Computed values

DFT (r2SCAN) gives As1 Ca1 Co1 H1 (#129) an average volume per atom of 14.8 Å^3/atom. r2SCAN+U predicts that hexagonal barium cobaltate (remark: the magnetic order is undecided) has a net magnetic moment μ of 0.20 Bohr magnetons per atom. DFT (PBE) gives Ce1 N5 Zr4 (#166) a net magnetic moment μ of 0.00 Bohr magnetons per atom. DFT (r2SCAN) gives aluminum trifluoride (#191) a crystallographic density D_x of 2.78 g/cm³, an energy relative to competing phases of 10 meV per atom and a cohesive energy of 5.42 eV atom⁻¹. When AlF3 (R-3c) is measured, the density is 3.197 g/cm³ (293 K) and the cohesive energy is 2067.5 kJ/mol (298.15 K, enthalpy of atomisation at 298 K). DFT (r2SCAN) gives Ge2 Mg1 Y2 (#71) an average volume per atom of 22.5 Å^3/atom. DFT (PBE) gives Cu1 S4 V2 (#227) a crystallographic density D_x of 4.10 g/cm³, an energy relative to competing phases of 77 meV per atom, a cohesive energy of 4.57 eV atom⁻¹ and a total DOS at the Fermi energy of 0.68 per eV per atom. Experimentally, it has a density of 4.12 g/cm³ (spinel, X-ray density). DFT (r2SCAN) predicts that Ba2 Fe1 Ir1 O6 (#166) has a ΔH_f of -2.06 eV atom⁻¹. DFT (r2SCAN) gives Au1 Gd1 Zn2 (#225) a G of 32 GPa and a modulus of elasticity of 85 GPa. DFT (PBE) predicts that arsenopyrite-type RuSbS has a bulk modulus B of 132 GPa. DFT (PBE) gives BeCN2 (P42/mmc) a crystallographic density D_x of 1.42 g/cm³, an energy relative to competing phases of -18 meV per atom and a cohesive energy of 6.00 eV atom⁻¹. r2SCAN+U gives Al2 Li2 Ni3 O8 (#1) a crystallographic density D_x of 4.61 g/cm³ and an energy relative to competing phases of 31 meV per atom. r2SCAN+rVV10 predicts that Au1 Cl6 Cs2 Sb1 (#225) has an average volume per atom of 29.8 Å^3/atom.